| Compound | System | Functional | Minimum Al-F distance [Å] | Al–O separation [Å] |
|---|---|---|---|---|
| gaseous AlF3(thf)⁻ | doublet, rearranged, anion of: trifluoro(tetrahydrofuran)aluminium | ωB97X-D3(BJ) | 1.703 | 1.752 |